Formula & Symmetry & System & Functional & Remark & Result \\
\hline
gaseous Hf(iPr)(NMe2)3 & - & name: tris(dimethylamido)(isopropyl)hafnium & binary-encounter-Bethe (BEB) theory on G0W0 levels//ωB97X-D3(BJ) & not checked against measurements & total electron-impact ionization cross section at 8 eV 0.0297 Å²; total electron-impact ionization cross section at 10 eV 1.36 Å²; total electron-impact ionization cross section at 12 eV 3.17 Å²; total electron-impact ionization cross section at 15 eV 7.34 Å²; total electron-impact ionization cross section at 20 eV 16.5 Å²; total electron-impact ionization cross section at 30 eV 29.4 Å² \\
formation of Hhfac* and NH$_{2}$NH* from hfac* and N$_{2}$H$_{4}$* on Rh(100) & - & Hhfac: hexafluoroacetylacetone (enol), hfac: hexafluoroacetylacetonate & optB88-vdW//rev-vdW-DF2 & not checked against measurements & ΔE$_{rxn}$ (species adsorbed separately) -0.36 eV \\
amorphous In-Ga-Zn oxide (In:Ga:Zn = 2:1:1) & - & O atom (bonded to 4 In; 3.65 Å from the defect) at interstitial H (charge +1; as a hydroxyl; nearest metals Zn at 2.6 Å, In at 2.7 Å, In at 3.0 Å, In at 3.0 Å and In at 3.0 Å) & r²SCAN & such values missed their lab check; a learned potential made the glass; includes a lasting rearrangement of the glass & ¹⁷O NMR quadrupolar coupling parameter C_Q -2.49 MHz; asymmetry parameter of the nuclear quadrupole interaction 0.30 \\
decomposition of adsorbed W(CO)$_{3}$ to adsorbed W(CO)$_{2}$ and adsorbed CO on the W(110) surface & - & - & rev-vdW-DF2 & this method missed its lab check; only an estimate, as no saddle converged & barrier height from the adsorbed reactant to the transition state 0.57 eV \\
c-C5H5(a) → c-[CCHCHCHCH](a) + H(a) on Cu(111) & - & - & rev-vdW-DF2 & this method missed its lab check & barrier height from the adsorbed reactant to the transition state 1.86 eV \\
water-induced Hf–O bond scission in aqueous Hf(OH)$_{3}$-OHf(OH)$_{3}$ (a molecular model of HfO$_{2}$) & - & microsolvated by 2 additional waters, hydrolysis in pure water & ωB97M-V/SMD//B3LYP-D4 & this method missed its lab check; includes the metal's uptake of water; the metal may hold too few waters; forms with a further bridge, which can be much lower, were left out & relative electronic energy of the pre-reactive complex (separated reactants set to zero) -148.3 kJ/mol; electronic barrier to Hf–O bond scission measured from the separated reactants -92.8 kJ/mol; ΔE$_{el}$(separated reactants → product complex) -94.0 kJ/mol \\
reaction of TaBr$_{4}$Cl with HCl to form TaBr$_{3}$Cl$_{2}$ and HBr in the gas phase & - & - & r2SCAN-D4//ωB97X-D3(BJ) & the same calculation in ωB97M-V missed its lab check on activation energies & activation enthalpy at 298 K relative to the separated reactants on the singlet surface 2.2 kJ/mol \\
non-crystalline In–Ga–Zn oxide with [In]:[Ga]:[Zn] = 1:4:1 & - & O atom (bonded to 2 Ga and 1 Zn; 3.12 Å from the defect) at interstitial H (charge +1; as a hydroxyl; nearest metals Ga at 2.4 Å, In at 2.8 Å, Ga at 2.8 Å, Ga at 3.0 Å and In at 3.1 Å) & HSE06 on r2SCAN geometries & such values missed their lab check; a learned potential made the glass & ¹⁷O NMR quadrupolar coupling parameter C_Q 4.73 MHz \\
interstitial H in amorphous In-Sn-O with an In/Sn atomic ratio of 5/1 & - & 155-atom cell, configuration 2 & HSE06 (relaxed in HSE06) + transition-state theory with r2SCAN prefactors & a learned potential made the glass; the activation energy is too high, to judge by measurements on In-Ga-Zn oxides & E$_{a}$ from an Arrhenius fit of the defect diffusivity over 100–400 °C, charge state +1 1.37 eV; log10 of the diffusion prefactor in cm²/s (charge +1, 100 to 400 °C) -2.1 \\
α-Al$_{2}$O$_{3}$ & - & Al-site Ca next to Al-site Si, charge -1, spin 1/2, about C1 symmetry, nucleus: O with 3 Al at 1.79 to 1.93 Å, 2.29 Å from the atom with the most spin & r2SCAN on HSE06 geometries & this charge is never the stable one & ¹⁷O NQCC 2.33 MHz; local spin population from Voronoi analysis 0.107 electrons \\
the gas-phase ligand exchange Sc(Me-amd)Cp2 + SiH3N(CH3)2 → Sc(N(CH3)2)Cp2 + SiH3N(C(CH3)(NCH3))(CH3) & - & Me-amd: N,N'-dimethylacetamidinate & ωB97M-V//ωB97X-D3(BJ) & not checked against measurements & enthalpy of the singlet transition state for step 1 of 2 relative to the separated reactants at 298 K 30.6 kJ/mol \\
amorphous ternary oxide containing indium and zinc in a mole ratio of 5 to 1 & - & O atom (bonded to 3 In at 2.07 to 2.10 Å), quenched structure 6, no defects & r2SCAN with semicore states & such values missed their lab check; a learned potential made the glass & ¹⁷O NMR quadrupolar coupling parameter C_Q 4.76 MHz \\
Ir(111)-(2×2) with 0.25 ML of O in fcc sites & - & C atom (bonded to 2 O and C) of intact adsorbed EtCOOH, surface coverage 0.98 nm⁻² & r2SCAN ΔSCF on r2SCAN+rVV10 geometries & its lab check passed, but had no case like this; at best metastable, as a reacted form is lower & C 1s core-level binding energy (CLBE, Fermi-level reference, aligned to one measured peak) 287.64 eV \\
aqueous cleavage of the Si-C bond of SiF3-CH=CH2 (a cluster model of a low-k film, as made or after a plasma) by F⁻ & - & associative pathway, 3 additional explicit waters, etchant concentration 1 mol/L & ωB97M-V/SMD//B3LYP-D4 & this method missed its lab check; no saddle was found, so a constrained structure stands in for it; in ωB97M-V/SMD it lies below a neighboring minimum, so is no barrier from that side & G$_{rel}$ of the 1st TS (forming Si–F bond, 25 °C, zero at separated reactants) 29.4 kJ/mol \\
rutile GeO2 & P42/mnm & interstitial Ar & r2SCAN with HSE06 band edges & the carriers may be the host's own; a lower state may be missing; the guest may have taken a host atom's site & highest stable charge q 2 e \\
bare Co(0001) & - & O atom (in ClMoO2; bonded to Mo, and to 2 Co of the surface) of the adsorbed product of the step MoO2Cl2 → MoO2Cl* + Cl*, coverage 1.19 per nm² & r2SCAN ΔSCF on r2SCAN+rVV10 geometries & not checked against measurements; the product may have lower forms & O 1s binding energy shift relative to O bonded to Mo in gas-phase MoO$_{2}$Cl$_{2}$ (work function of the adsorbate-free surface added) -3.06 eV; O 1s BE shift, initial-state part (adsorbate-free surface WF added, reference: O bonded to Mo in gas-phase MoO$_{2}$Cl$_{2}$) -0.05 eV; electronic relaxation part of the work-function-corrected oxygen 1s XPS shift vs. O attached to Mo in MoO$_{2}$Cl$_{2}$ vapour (Φ of the adsorbate-free surface added) -3.01 eV \\
ligand-exchange equilibrium [As(C$_{2}$H$_{4}$NO$_{2}$)(OH)$_{2}$] + C$_{2}$H$_{5}$NO$_{2}$ ⇌ [As(C$_{2}$H$_{4}$NO$_{2}$)$_{2}$(OH)] + H$_{2}$O in water & - & ligand, in any protonation state: glycinate & PBE0-D3(BJ)/SMD//B3LYP-D4 with 12 explicit outer waters & not checked against measurements, and ωB97M-V/SMD's mean absolute error on binding constants is 2.5 log units; a species may have a lower form & log K at 25 °C -6.6 \\
reaction CH$_{3}$C(CH)O* + O* → CH$_{3}$C(C)O* + OH* on the Pt(111) surface & - & - & harmonic transition-state theory on rev-vdW-DF2 & this method missed its lab check on barriers; a lower path, on which other bonds change too, may exist & log₁₀(k$_{1}$/s⁻¹), forward step, per site with θ = 1 for each adsorbed reactant, T = 200 °C -0.2; log₁₀(k$_{1}$/s⁻¹), forward step, per site with θ = 1 for each adsorbed reactant, T = 300 °C 2.2; log₁₀(k$_{1}$/s⁻¹), forward step, per site with θ = 1 for each adsorbed reactant, T = 400 °C 3.9; base-10 logarithm of the per-site reverse rate constant in s⁻¹ at 300 °C and unit coverages -0.2 \\
a Si vacancy near the interface of pseudomorphic Ge on Si(001) & - & 7.5 Å into the Si from interface 1, at a site bonded to 4 Si & HSE & one site in one model; one charge is only metastable; this method missed its lab check & thermodynamic transition level ε(0/-1) relative to the Ge valence band maximum -0.21 eV; (0/-1) charge transition level below the CBM of Ge 0.66 eV; thermodynamic transition level ε(0/-1) relative to the Si valence band maximum 0.75 eV; (0/-1) charge transition level below the CBM of Si 0.37 eV; thermodynamic transition level ε(-1/-2) relative to the Ge valence band maximum -0.10 eV; (-1/-2) charge transition level below the CBM of Ge 0.55 eV \\
parallel-plate capacitor of wurtzite-type Al$_{0.67}$Sc$_{0.33}$N(0001) with both Mo(110) plates grounded & - & 8 cation planes thick, ordered alloy with zigzag chains of the rarer cation, bcc Mo strained to fit the film, abrupt single-domain model, with Al in place of all the outermost cations at its top interface, at the bottom electrode & PBEsol with a finer k-mesh on r2SCAN+rVV10 geometries & the same calculation in r2SCAN+rVV10 missed its lab check; includes any change in the interface's bonding & switching-induced shift of the electron injection barrier (P away from minus toward the electrode) -0.48 eV \\
an extra Sc atom in hydrogenated amorphous silicon nitride (SiN:H) with 20% H & - & charge +1, mean over cells & r²SCAN & the glass is a bond-switching model; the guest binds to a flaw of the glass in some cells & Bader atomic charge of Sc at the migration starting point 1.98 e; initial-state total magnetic moment for migration 0.0 Bohr magnetons; nearest-neighbour distance of Sc in the initial state of migration 2.03 Å; lattice strain energy of the amorphous network before the migration jump 5.86 eV \\
cubic BN & - & B-site Rh & r²SCAN & the spin is unsure & local magnetic moment on the Rh atom in charge state -2, within its PAW sphere 1.13 Bohr magnetons \\
Mo substituting for Al near the interface of amorphous Al$_{2}$O$_{3}$ on single-layer MoS$_{2}$ & - & d = 2.3 Å from interface 1 into a-Al$_{2}$O$_{3}$, local coordination 4 × O & r2SCAN+rVV10 & one site in one model; shallow levels aren't counted; includes a wider rearrangement of the stack & stable defect charge at E$_{F}$ = E$_{V}$ of 1L-MoS$_{2}$ 3 e; equilibrium charge state (E$_{F}$ at the 1L-MoS$_{2}$ CBM) 1 e \\
NiSi$_{2}$ & #225 & fluorite, sheared on the (001) plane in the [110] direction, all other stresses relaxed to zero & RPBE & not checked against measurements; in r2SCAN an instability sets in before the peak; the crystal gives way abruptly & engineering shear strain γ at the ideal shear strength 35.9 % \\